DFT results

compound  space group  case  method  volume per atom [Å³/atom]
TiPd₂In  Fm3̄m, no. 225  -  LAK  17.4
ordered Ta₀.₅Nb₀.₅Mo₄  Cmmm, no. 65  +1% biaxial strain parallel to (001)  DFT-HSE06  16.0
GaSb₂BAs₄  P3m1, no. 156  -  r2SCAN-L  25.7
Pd5Zn2Cu  I4/mmm  -  r2SCAN+SOC  14.1